Calculated properties

LaPtGe2Si in I4mm (using the LaNiGe2Si cell parameters) was studied in MS0, where its density of states within about 0.2 eV of the Fermi energy equals 0.252 states/eV per atom.
Within HSE06, Au2Al in P63/mmc (remark: doubtful: it relaxed to a cell whose proportions differ from the given one's by over 8%) is found to have a density of states within about 0.2 eV of the Fermi energy of 0.246 states/eV per atom.
Within optB88-vdW, NbV2 in Fd-3m is found to have a density of states within about 0.2 eV of the Fermi energy of 1.450 states/eV per atom, a Voigt–Reuss–Hill shear modulus of 25.54 GPa, a Young's modulus (Voigt–Reuss–Hill average) of 73.33 GPa, a c11 of 220.6 GPa, a c12 of 172.9 GPa and a c44 of 26.73 GPa.
TaVGe in P-62m was studied in HSE12s, where its density of states within about 0.2 eV of the Fermi energy equals 0.125 states/eV per atom, its spin polarization near the Fermi level equals -14.61 % and its largest local magnetic moment (spin contribution) equals 1.871 μ_B.
Ba2Pb2P2O in I4/mmm was studied in r2SCAN, where its density of states within about 0.2 eV of the Fermi energy equals 0.118 states/eV per atom.
Within PBEsol, Au5Al in P-62m is found to have a density of states within about 0.2 eV of the Fermi energy of 0.294 states/eV per atom, a Drude plasma energy ħω_p averaged over directions of 7.440 eV, a Drude plasma frequency for light polarized in the basal plane of 6.835 eV, a Drude ħω_p (c-axis component) of 8.523 eV, a (ρλ)_avg over directions of 10.18 10⁻¹⁶ Ω m² and a ρ0λ within the basal plane of 11.72 10⁻¹⁶ Ω m².
Within PBEsol, RuCu2Al3 in P4/mmm is found to have a density of states within about 0.2 eV of the Fermi energy of 0.201 states/eV per atom, a Voigt–Reuss–Hill shear modulus of 85.51 GPa, a Young's modulus (Voigt–Reuss–Hill average) of 216.9 GPa, a c11 of 245.0 GPa, a c12 of 125.0 GPa and a c13 of 110.5 GPa.
Within SCAN+rVV10, ZrZnAl2 in P4/mmm is found to have a density of states within about 0.2 eV of the Fermi energy of 0.241 states/eV per atom.
Within PBEsol+SOC, TiAg3 in P63/mmc ((0001) biaxial strain, ε∥ = +2%, ε⊥ = 0) is found to have a density of states within about 0.2 eV of the Fermi energy of 1.036 states/eV per atom, a largest local magnetic moment (spin contribution) of 0.709 μ_B and a largest single-atom μ_orb (magnitude) of 0.007 μ_B.
Within PBEsol, ordered Mg0.5Zn0.5Sc in P4mm is found to have a density of states within about 0.2 eV of the Fermi energy of 1.105 states/eV per atom, a mean Fermi velocity ⟨vF⟩ of 2.845 10⁵ m/s, a Voigt–Reuss–Hill shear modulus of 36.97 GPa, a Young's modulus (Voigt–Reuss–Hill average) of 91.50 GPa, a c11 of 94.69 GPa and a c12 of 29.78 GPa.
Within r2SCAN, HfAuCuIn in F-43m (on the lattice of HfPdCuIn) is found to have a density of states within about 0.2 eV of the Fermi energy of 0.301 states/eV per atom and a mean Fermi velocity ⟨vF⟩ of 7.749 10⁵ m/s.
LuTi2Ga4 in I4/mmm (+2.4% strain applied along the [001] axis) was studied in r²SCAN+D3(BJ)-ATM, where its density of states within about 0.2 eV of the Fermi energy equals 0.733 states/eV per atom, its energy relative to the unstrained structure equals 4.388 meV per atom and its uniaxial stress (tension positive) equals 3.486 GPa.
Within r2SCAN, Mo2B3 in Imm2 is found to have a density of states within about 0.2 eV of the Fermi energy of 0.318 states/eV per atom.
Within optB86b-vdW, MoPt2 in I4/mmm (remark: doubtful: the average over energy may be far from the value at the Fermi level itself, and can even change the other way) is found to have a density of states within about 0.2 eV of the Fermi energy of 0.786 states/eV per atom.
YRuSi in P-6m2 was studied in r²SCAN+SOC, where its density of states within about 0.2 eV of the Fermi energy equals 0.716 states/eV per atom and its mean Fermi velocity ⟨vF⟩ equals 3.881 10⁵ m/s.
TaMn3Ge2C2 in P3m1 was studied in HSE06, where its density of states within about 0.2 eV of the Fermi energy equals 0.278 states/eV per atom, its spin polarization near the Fermi level equals 17.35 % and its largest local magnetic moment (spin contribution) equals 3.798 μ_B.